Rh(111) with adsorbed CH3CH2OH / detailed balance with unit sticking on rev-vdW-DF2 (remark: this method missed its lab check on binding energies) / log10 of the desorption rate constant in s⁻¹ at 200 °C: 8.9 / log10 of the desorption rate constant in s⁻¹ at 300 °C: 10.1 / log10 of the desorption rate constant in s⁻¹ at 400 °C: 11.0
monoclinic HZO (HfZrO4) in Pc, N substituting for O, polar orthorhombic phase, Hf and Zr in alternate (001) planes, charge -1, on the O site with 2 Hf at 2.12 to 2.24 Å and 2 Zr at 2.15 to 2.26 Å, atom: O with 2 Hf at 2.10 to 2.12 Å and 1 Zr at 2.14 Å, 4.2 Å from the defect / HSE06 ΔSCF on r²SCAN geometries (remark: such values missed their lab check) / O 1s BE shift referenced to the same crystallographic site in the pristine host: -0.29 eV / O 1s binding energy minus its site-averaged value in the defect-free lattice: -0.53 eV
amorphous SiOCN with 11% H (modelled as Si40O40N18C10H14), reaction Si-O + NH3 → Si-NH2 + H-O of one molecule with one Si-O bond, at the bond with the lowest transition state found / PBE0-D3(BJ) on r²SCAN+rVV10 geometries (remark: barely checked against measurements; the glass is a bond-switching model; probably about 0.2 eV too low, to judge by coupled cluster on molecules) / barrier to reaction from the molecule's energetically most favourable state beside the bond: 0.98 eV
amorphous multicomponent oxide with In, Ga and Zn cations in a mole ratio of 1:3:2, O atom (bonded to 1 In and 3 Zn; 3.31 Å from the defect) at an O vacancy holding one H (charge -1; as H on metal; the missing O was bonded to 2 In, 1 Ga and 1 Zn; nearest metals Ga at 1.8 Å, In at 1.9 Å, Zn at 2.6 Å, In at 3.0 Å and Ga at 3.6 Å) / LAK on r²SCAN geometries (remark: such values missed their lab check; a learned potential made the glass; it may ionize in a larger cell; metals trap two of the electrons, and in HSE06 such forms are almost never as stable as charge +1) / ¹⁷O quadrupole coupling C_Q (eQV_zz/h): -3.02 MHz
the reaction CH2OH* → CH2* + OH* on Ru(0001) / rev-vdW-DF2 (remark: this method missed its lab check) / activation energy from the adsorbed reactant: 0.54 eV
benzene adsorbed on bare CoSi2(111), ending in a Si-Co-Si trilayer, associative (non-dissociative) adsorption at 0.91 nm⁻² / rev-vdW-DF2 (remark: not checked against measurements) / adsorption energy, negative when adsorption is favourable: -0.37 eV
cubic MgZn7Se8 in F-43m, Zr substituting for Mg, alloy with ordered site occupancies / HSE06 / E_ZPL (hole capture, initial charge +1): 1.43 eV / relaxation energy E_rel (hole capture, initial charge +1): 0.29 eV / average phonon energy for hole capture in charge state +1: 25 meV / lower bound on the electron–phonon coupling strength (Huang–Rhys S) for hole capture at defect charge +1: 11.5 / classical NMP hole-capture barrier (initial charge state +1): 1.13 eV / luminescence peak if a centre of charge +1 captures a hole radiatively: 1.14 eV
3C-silicon carbide in F-43m, Pt interstitial / r²SCAN with HSE06 band edges (remark: a lower state may be missing; a further charge may be stable) / most positive thermodynamically stable charge state: 2 e / lowest value of q among the stable charge states: 0.00 e